DD-r²SCAN gives a vacancy of N next to interstitial H in wurtzite GaN in P63mc (net spin 1 μB at charge +1 and 0 μB at charge 0) (remark: one charge is never the lowest (negative U); such values missed their lab check) a lattice relaxation energy in charge state +1, starting from the relaxed structure of charge state 0 of 1.09 eV, a HR factor, q = +1, starting at the q = 0 geometry of 37, a ħΩ (charge +1, +1/0 configuration coordinate) of 26 meV, a lattice relaxation energy in charge state 0, starting from the relaxed structure of charge state +1 of 1.12 eV, a HR factor, q = 0, starting at the q = +1 geometry of 34 and a ħΩ (charge 0, +1/0 configuration coordinate) of 30 meV.

ωB97M-V/SMD//B3LYP-D4 gives the aqueous cleavage of the Si-Si bond of SiH(SiH3)(OH)-SiH3 (a cluster model of silicon) by F⁻ (3 further explicit waters, etchant at 1 mol/L, associative path) (remark: this method missed its lab check; rough, as its top isn't a saddle) an effective activation Gibbs energy at 25 °C (maximum rise above the lowest preceding minimum, reactants included) of 54.7 kJ/mol, a log₁₀(k<sub>TST</sub>/s⁻¹) per bond (25 °C, [etchant] = 1 M) of 3.2 and a log k<sub>2</sub> (Eyring, per bond, k<sub>2</sub> in M⁻¹ s⁻¹, 25 °C, infinite dilution) of 3.2.

rev-vdW-DF2 gives the reaction Co(tmeda)Cl2* + SiCl3* → Co(tmeda)Cl* + SiCl4* on Si-terminated CoSi2(111) (tmeda: tetramethylethylenediamine) (remark: close to its periodic image, so may depend on the cell's size; further bonds break past the saddle) a transition-state Co–Cl bond length for the bond being broken of 3.65 Å, a Cl–Si distance in the transition state, forming bond of 2.84 Å, an imaginary frequency of the transition state (magnitude, rigid slab) of 91 cm⁻¹, a Bader charge on the adsorbate in the transition state (net) of -1.12 e and a ZPE correction to E<sub>a</sub>,fwd of 0.05 eV.

LAK on r²SCAN geometries gives a Zn atom (with a share of the trapped electrons; neighbours O at 1.97, 2.13 and 2.17 Å; nearest metal In at 2.63 Å; 1.83 Å from the defect) at an O vacancy holding one H (charge -1; as H on metal; the missing O was bonded to 2 In, 1 Ga and 1 Zn; nearest metals Zn at 1.8 Å, In at 1.8 Å, Ga at 1.9 Å, In at 2.7 Å and Ga at 3.3 Å) in a-InGaZnO<sub>4</sub> (cooling rate 270 K/ps) (remark: such values missed their lab check; a learned potential made the glass; it may ionize in a larger cell; metals trap two of the electrons, and in HSE06 such forms are almost never as stable as charge +1; includes a lasting rearrangement of the glass) a ⁶⁷Zn quadrupole coupling C_Q (eQV_zz/h) of -17.4 MHz and a quadrupolar asymmetry parameter η<sub>Q</sub> of 0.49.

r²SCAN+rVV10 predicts that an F atom (bonded to O of the surface; accepting an H bond from O) of reacted F2 (split into FHO (with OH from the slab, with no bond to the surface) and F (on Si)) on α-quartz SiO<sub>2</sub>(0001) with a geminal silanol density of 9.7 nm⁻² (coverage 0.70 per nm²) (remark: other products may be lower) has a fluorine–oxygen bond distance to the surface of 1.44 Å, a r(H···A) as hydrogen-bond acceptor from O–H of 1.83 Å and a vertical offset Δz from the highest non-H atom of the pre-adsorption surface of 1.9 Å.

r²SCAN gives MoSi<sub>2</sub> (C11b), (114)[1-10] symmetric tilt GB, P on Si site (one solute atom per 0.81 nm²) (remark: not checked against measurements; the host has moments that may be an artifact; the fracture surfaces are metastable) a change in ideal work of separation per segregant atom, Rice-Wang thermodynamic model, segregant remaining at its as-fractured site (negative if embrittling) of -0.33 eV, a change in work of separation per unit area (solute left in its as-cleaved position) of -0.07 J m-2 and a free-surface segregation energy ΔE<sub>seg</sub>^FS in MoSi<sub>2</sub>, relative to the solute on a substitutional bulk site, with the solute where cleavage leaves it (negative = segregation favored) of -0.77 eV.

PBEsol gives Li-Ti co-doped wurtzite AlN with 8.33% Li and 16.7% Ti on the cation sites (stress-free, one quasi-random Al36Ti8Li4N48 cell) a longitudinal bulk acoustic wave velocity along the c axis, open circuit of 9.05 km/s.

r²SCAN+rVV10 gives a T-phase (P4mm) PbTiO<sub>3</sub> (001) layer between two grounded Ir (001) contacts (17 cation planes thick, ending in TiO2, fcc Ir strained to fit the film, abrupt single-domain model, planes counted from the interface that the polarization points away from) (remark: not checked against measurements) a mean net Bader charge on the cations of cation layer 13 of 2.29 e, a mean net Bader charge on the cations of cation layer 14 of 1.43 e, a mean net Bader charge on the cations of cation layer 15 of 2.28 e, a mean net Bader charge on the cations of cation layer 16 of 1.43 e and a mean net Bader charge on the cations of cation layer 17 of 2.03 e.

r²SCAN predicts that near-interfacial V_O defect with one N atom added, a-SiO<sub>2</sub> on a-InGaZnO<sub>4</sub> (6.4 Å into the amorphous InGaZnO4 from interface 1) (remark: one site in one model; a metastable level in HSE06; the glass itself may hold the carrier; the same calculation in HSE06 missed its lab check) has a thermodynamic transition level ε(0/-1) relative to the valence band maximum of amorphous InGaZnO<sub>4</sub> of 0.92 eV.

LDA predicts that tetragonal (P42/nmc) Hf<sub>0.5</sub>Zr<sub>0.5</sub>O<sub>2</sub>:Sr with Sr at a cation-site fraction of 3.12% and compensating V_O at an O-site fraction of 1.56% (clamped to the polar phase's (111) plane at -3% biaxial strain, in its own lowest orientation, one quasi-random Zr16Hf15SrO63 cell) (remark: not checked against measurements; the tetragonal cell is distorted, and is tetragonal only on average) has a mean high-frequency relative permittivity of 5.18.

HSE06 on r²SCAN geometries gives an O atom (bonded to 3 In and 1 Zn; 3.09 Å from the defect) at an O vacancy holding one H (charge -1; as H on metal; the missing O was bonded to 2 In and 2 Zn; nearest metals Zn at 1.9 Å, Zn at 2.0 Å, In at 2.2 Å, In at 2.4 Å and Zn at 3.3 Å) in a-In-Zn-O (cation ratio In:Zn = 1:2) (remark: such values missed their lab check; a learned potential made the glass; it may ionize in a larger cell; metals trap two of the electrons, and in HSE06 such forms are almost never as stable as charge +1; the sign means little, as η is near 1) a ¹⁷O quadrupole coupling C_Q (eQV_zz/h) of -2.04 MHz.

ωB97X-D3(BJ) gives gaseous SiH3(SiMe3) (name: (trimethylsilyl)silane) a distance between the central Si atom and a coordinating H atom of 1.492 Å, a Si–Si distance of 2.335 Å, a H-Si-H angle (at the central atom) of 108 degrees and a H-Si-Si angle (at the central atom) of 111 degrees.

r²SCAN+rVV10 predicts that Cu_2/Si(100)-(2×1) with each dimer capped by one OH and one H, all OH groups lying along one side of the row (unreacted with the surface) (remark: this method missed its lab check; an atom lies within the surface) has an energy of the heaped or upright form less the flat-lying form of 0.28 eV.

HSE06 on r²SCAN geometries predicts that an In atom (bonded to 6 O; to 5 O without the defect; 3.72 Å from the defect) at interstitial H (charge -1; as H on metal; nearest metals In at 1.7 Å, Ga at 2.5 Å, Ga at 2.6 Å, Ga at 3.3 Å and Ga at 3.3 Å) in amorphous multicomponent oxide with In, Ga and Zn cations in a mole ratio of 2:2:1 (remark: such values missed their lab check, which had only other elements; a learned potential made the glass; the structure isn't a minimum in HSE06; usually not the lowest form at this charge) has a ¹¹⁵In quadrupolar coupling constant C_Q of 124 MHz.

scalar-relativistic CCSD(T) gives an isolated neutral Sr–Tl atom pair (lowest electronic state found, relative to the separate atoms) (remark: not checked against measurements; lacks spin-orbit coupling, which matters here) an interaction energy at a separation of 3 Å of -0.066 eV.

HSE06 on r²SCAN+rVV10 geometries predicts that tetragonal (P42/nmc) ZrO<sub>2</sub>:Mg with Mg at a cation-site fraction of 3.12% and compensating V_O at an O-site fraction of 1.56% (clamped to the polar phase's (001) plane at -3% biaxial strain, in its own lowest orientation, one quasi-random Zr31MgO63 cell) (remark: the same calculation in r2SCAN+rVV10 missed its lab check) has an energy relative to the polar orthorhombic Pca2_1 film of -14.2 meV per formula unit.